Simulation summary

r2SCAN gives BePbSn2As4 in I-4 an E_form of -0.02 eV/atom.

PBEsol predicts that MgZn7S8 in No. 121 has an E_form of -0.88 eV/atom.